Calculated properties

We ran r²SCAN+rVV10 on rhombohedral ScInTe<sub>2</sub> (space group R3m) and found that its compression modulus is 36 GPa. We ran DFT-r2SCAN on Ba2Au3Al4Si (space group P-4m2) and found that its DOS at E<sub>F</sub> with SOC is 0.52 per eV per atom. When monoclinic Cu<sub>2</sub>GaTeSe<sub>2</sub> (space group Cc) is calculated with DFT-r2SCAN, the Cu 3d PDOS per atom integrated over occupied states is 9.7, the Cu 3d-band center vs. E<sub>F</sub> (occupied states) is -2.31 eV, the Ga 4s PDOS per atom integrated over occupied states is 1.1, the Ga 4s-band center vs. E<sub>F</sub> (occupied states) is -7.35 eV, the Ga 4p PDOS per atom integrated over occupied states is 1.7 and the Te 5s PDOS per atom integrated over occupied states is 1.8. When orthorhombic VCoNi<sub>6</sub> (space group Amm2) is calculated with DFT-r2SCAN, the slope of ln(magnetic moment) vs. ln(volume) is 1.77 and the hydrostatic bulk modulus is 216 GPa.